DD-PBE0 on HSE06 geometries predicts that the In_{Hf}-Liᵢ associate in monoclinic HfO₂ (charge -1, spin 1/2, about C1 symmetry, nucleus: O with 4 Hf at 2.14 to 2.24 Å, 3.84 Å from the atom with the most spin) (remark: this charge is never the stable one) has a ¹⁷O isotropic hyperfine coupling constant of -2.26 MHz, an anisotropic ¹⁷O hyperfine coupling constant b (A∥ = a + 2b) of -3.43 MHz, a nuclear quadrupole coupling constant of ¹⁷O of -0.76 MHz and a Voronoi spin population of the atom of 0.042 electrons.
DD-PBE0 on HSE06 geometries gives the Ga_{Al}-Hᵢ associate in θ-Al₂O₃ (C2/m, no. 12) (charge 0, spin 1/2, on the Al site with 4 O at a mean 1.77 Å, about C1 symmetry, nucleus: O with 1 Ga at 1.83 Å and 2 Al at 1.83 to 1.86 Å, 2.24 Å from the atom with the most spin) (remark: this charge is never the stable one) a ¹⁷O isotropic hyperfine coupling constant of -50.7 MHz, an anisotropic ¹⁷O hyperfine coupling constant b (A∥ = a + 2b) of -8.76 MHz, a nuclear quadrupole coupling constant of ¹⁷O of 3.81 MHz and a Voronoi spin population of the atom of 0.049 electrons.